DFT results

PBEsol on HSE06 geometries run on α-quartz GeO2, pair made of a F-on-O substitution and an Y-on-Ge substitution (FO–YGe), charge +1, spin 1/2, about C1 symmetry, nucleus: Ge with 4 O at 1.73 to 1.80 Å, 1.8 Å from the atom with the most spin (remark: the isotropic part lacks core polarization) finished: isotropic ⁷³Ge hyperfine coupling a = 20.7 MHz, axial ⁷³Ge hyperfine coupling b (A∥ = a + 2b) = 0.32 MHz